Calculated properties

PBEsol on r2SCAN geometries predicts that substitutional Ta solute on the Ru site at a coherent (10$\bar{1}$2) twin boundary in elemental ruthenium [P6$_{3}$/mmc] (remark: not checked against measurements) has a segregation energy (on the tighter site in the fault plane, negative if bound) of 0.120 eV and a segregation energy (on the lowest site near the fault, negative if bound) of -0.583 eV.
HSE06 on r2SCAN geometries (VASP) gives substitutional Al on the C site at the (4,1) stacking fault on the (0001) plane in carborundum [P6$_{3}$mc] (4H polytype, Zhdanov numbers counted towards the Si face, charge -1) (remark: not checked against measurements; uncertain by about 0.005 eV from the potential step across the fault) a segregation energy (on the site nearest the fault plane, negative if bound, from the bulk's cubic site, from the side of the polar fault on which the guest's energy is lower) of -0.057 eV and a segregation energy (on the lowest site near the fault, negative if bound, from the bulk's cubic site, from the side of the polar fault on which the guest's energy is lower) of -0.142 eV.
PBEsol on r2SCAN geometries predicts that Ir-site Os at the energy barrier top for 1/6[11$\bar{2}$] shear on (111) in iridium [Fm$\bar{3}$m] (remark: not checked against measurements) has a segregation energy (on the site nearest the fault plane, negative if bound) of 0.089 eV and a segregation energy (on the lowest site near the fault, negative if bound) of -0.063 eV.
PBEsol on r2SCAN geometries gives Mo-site Cr at the energy barrier top for 1/2[1$\bar{1}$1] shear on (110) in molybdenum [Im$\bar{3}$m] (remark: not checked against measurements; the guest's magnetic state differs between sites; this method finds another magnetic state) a segregation energy (on the site nearest the fault plane, negative if bound) of -0.001 eV.
PBEsol on rescaled r2SCAN geometries (VASP) gives substitutional Zr solute on the Ge site at a coherent (111) twin boundary in germanium [Fd$\bar{3}$m] (charge 0) (remark: not checked against measurements; a lower structure may be missing) a segregation energy (on the site nearest the fault plane, negative if bound) of 0.146 eV and a segregation energy (on the lowest site near the fault, negative if bound) of -0.492 eV.
r2SCAN gives interstitial Co at the extrinsic stacking fault on (111) in Si [Fd-3m] (charge +1) (remark: not checked against measurements) a segregation energy (on the lowest site in or beside the fault, negative if bound) of -0.013 eV.
r2SCAN gives Ta on Cu's site at the intrinsic stacking fault on (111) in Cu [Fm-3m] (remark: not checked against measurements) a segregation energy (on the site nearest the fault plane, negative if bound) of 0.019 eV and a segregation energy (on the lowest site near the fault, negative if bound) of -0.026 eV.
PBEsol on r2SCAN geometries predicts that Rh-site Mg at the energy barrier top for 1/6[11$\bar{2}$] shear on (111) in elemental rhodium [Fm$\bar{3}$m] (remark: not checked against measurements) has a segregation energy (on the site nearest the fault plane, negative if bound) of -0.140 eV.